Within PET-OMat-S (machine-learned potential), MgIn₂GaSn₂ in Ibam is found to have a ΔHf of -0.02 eV atom⁻¹. Within LDA, Xe in P6₃/mmc (at a pressure of 8 GPa) is found to have a computed bandgap energy of 5.59 eV. Experimentally, Xe (solid, Fm-3m) at ambient pressure has a band gap of 9.33 eV. Within PBEsol, NbCo₂NiSi₅ in P3m1 (+1% uniaxial deformation along [11̄00]) is found to have a cell volume per atom of 13.4 A^3/atom. Co₂PdPtNi₅ in P1̄ (P1̄ ordering, 0% unlike pairs) was studied in r2SCAN, where its D(E) averaged from about 0.4 eV below to about 0.4 eV above EF equals 0.974 states/eV per atom, its spin polarisation near the Fermi level equals -72.62 %, its largest single-site spin moment (m_max) equals 2.113 μ_B and its relative energy E_rel (reference: Cm ordering) equals 0.293 meV/atom. Within MVS, Ag₃Cu₄ in I4/mmm is found to have a D(E) averaged from about 0.2 eV below to about 0.2 eV above EF of 0.291 states/eV per atom. Within r²SCAN+rVV10, C8H6Se2 in P21/c is found to have a cell volume per atom of 12.0 A^3/atom. Within r2SCAN, A-type Y2O3 in P-3m1 is found to have a computed bandgap energy of 4.69 eV. Experimentally, Y2O3 (Ia-3) has a band gap of 5.6 eV (approximate). Within rVV10, TiMoReS₆ in P3m1 (at a pressure of 2 GPa) is found to have a net spin moment of 0.07 μ_B/atom. C₁₀Br₈N₂ in P2₁/c (at a pressure of 3 GPa) was studied in optPBE-vdW, where its electron effective mass m* equals 1.73 mₑ. ordered Cd₀.₆Hg₀.₄Se in Imm2 was studied in SevenNet-0+D3(BJ) (machine-learned potential), where its cell volume per atom equals 29.1 A^3/atom. Within r²SCAN+SOC, CuInSb in I4mm (on the lattice of AgInSb) (remark: doubtful) is found to have a ⟨vF⟩ of 8.378 10⁵ m/s. Within PET-OMat-S (machine-learned potential), ordered CsTe₀.₇₅Se₀.₂₅ in Pm is found to have a cell volume per atom of 46.7 A^3/atom. Lu₅BiSe₄ in Immm was studied in r2SCAN, where its D(E) averaged from about 0.2 eV below to about 0.2 eV above EF equals 0.416 states/eV per atom. Within r2SCAN, TaAs in I41md (+2% uniaxial strain along [100], other dimensions held) is found to have an average nearest-neighbor distance of 2.626 Å, a minimum first-shell coordination distance d_min of As of 2.620 Å and a maximum first-shell bond length around arsenic of 2.640 Å. TaPd in P4/nmm ((001) biaxial strain, ε = -1.5%) was studied in r2SCAN, where its out-of-plane strain normal to (001) equals 1.946 %. ordered Ca₂Cu₄Sn₀.₅Ge₀.₅As₃ in I4̄2m was studied in PET-OMAD-S (machine-learned potential), where its Voigt–Reuss–Hill shear modulus equals 32.11 GPa, its aggregate Young's modulus Y (VRH) equals 85.18 GPa, its stiffness matrix element C11 equals 122.7 GPa, its stiffness matrix element C12 equals 54.50 GPa, its stiffness matrix element C13 equals 60.32 GPa and its stiffness matrix element C33 equals 143.0 GPa. Within PET-OMat-S (machine-learned potential), Ag₄Pt₄Bi in I4/mmm is found to have a minimum optical phonon frequency ω_min at the Γ point (imaginary modes negative) of 65.80 cm⁻¹. Within HSE06, Hf2InTe4 in P2/m is found to have a ΔHf of -0.81 eV atom⁻¹. Within HSE06, MoAlF₆ in Fm3̄m is found to have a net spin moment of 0.38 μ_B/atom. Within r2SCAN, Pb₂LaBiO₆ in C2/m is found to have a mass density of 8.641 g/cm^3, an average nearest-neighbor distance of 2.210 Å, a lattice parameter a of 10.30 Å, a b-axis lattice constant of 6.040 Å, a unit-cell parameter c of 6.380 Å and an angle between the a and c axes of the conventional cell of 123.8 deg. Within r2SCAN, Sn₂CrTe₂F₂ in P4̄m2 ((001) plane strained biaxially by +4.5%, remaining dimensions unchanged) (remark: not the ground state) is found to have an average nearest-neighbor distance of 2.660 Å, a minimum first-shell coordination distance d_min of Sn of 2.557 Å and a maximum first-shell bond length around tin of 2.557 Å. Ti₃Mo₂Al in P4/mmm (at a pressure of 12 GPa) was studied in v2-sregTM, where its computed bandgap energy equals 0.00 eV. Within mBJ, PbSrTi2O6 in P4/mmm is found to have a computed bandgap energy of 2.62 eV. Measurements on Pb0.5Sr0.5TiO3 (alloy) find an optical gap of 3.55 eV (film). Within GW (G0W0 from PBEsol), Y₂Se₃ in P3̄m1 is found to have a lowest photon energy hν with α ≥ 10 μm⁻¹ of 2.912 eV, a power reflection coefficient at 589 nm of 26.55 %, a n at 589 nm of 3.126, an optical extinction coefficient at a wavelength of 589 nm of 0.000, a n at 193 nm of 2.207 and an optical extinction coefficient at a wavelength of 193 nm of 2.176.